Calculated properties

HfNb5Mn4Ru2 (Imm2), middle pair by DFT-r2SCAN => shortest Hf···Hf pair distance d$_{min}$ 4.357 angstrom
Au2AgZn (R-3m), (11-20) surface, 13.1 Å film by HISS => vacuum work function 4.41 eV